Simulation summary

HSEsol predicts that Al2PAs (space group Cc, #9) has a theoretical E_gap of 2.1 eV.
PBE0 predicts that ScBi2FeO6 (space group R3, #146) ((0001) plane strained biaxially by +3%) has a theoretical E_gap of 4.1 eV.
rev-vdW-DF2 predicts that NbWSe4 (space group P-3m1, #164) ((0001) plane strained biaxially by -2.4%) has a theoretical E_gap of 0.0 eV.
PW91 predicts that Pb2Si3C5 (space group P3m1, #156) has a theoretical E_gap of 0.3 eV.
PBEsol gives SnWS5 (space group C2) (+1.5% shear strain between [010] and [100]) (remark: doubtful: the cells may differ in a second way, such as a distortion that only some of them made, so their differences needn't come from the stated change) a theoretical E_gap of 0.6 eV.
WC gives Pb3SiGe4 (space group P3m1, #156) a theoretical E_gap of 0.0 eV.
Measurements on unstrained Ge3Bi2Te6 (R-3m) find a band gap of 0.24 eV (0 K). LDA gives Ge3Bi2Te6 (space group R3m) (-0.5% biaxial strain in the (0001) plane) a theoretical E_gap of 0.0 eV.
PBE0@PBE gives NaSH (space group P21/m) a theoretical E_gap of 5.2 eV.
HSE06 gives SnSiO4 (space group I-4, #82) a theoretical E_gap of 4.9 eV.
r2SCAN gives Sr2WTeO8 (space group I-4, #82) a theoretical E_gap of 3.7 eV.
r²SCAN+D3(BJ) predicts that ScSbSeTe2 (space group P2_1/m, #11) ((001) plane strained biaxially by -4.5%) has a theoretical E_gap of 0.9 eV.
r²SCAN+D3(BJ) gives Cu2NBr (space group C2) a theoretical E_gap of 0.0 eV.
PBE gives NaBS2 (space group R3m) a theoretical E_gap of 0.6 eV.
WC predicts that PbSbS2Br (space group C2/m, #12) has a theoretical E_gap of 1.1 eV.
In the lab, Mg0.5Zn0.5O (alloy) shows a band gap of 4.5 eV (film). HSE06@PBE gives MgZnO2 (space group R3m, #160) ((0001) plane strained biaxially by -1.6%) a theoretical E_gap of 3.4 eV.
PBEsol gives Ag6TeSe5 (space group P3m1, #156) (uniaxial strain ∥ [0001]: +0.75%) a theoretical E_gap of 0.0 eV.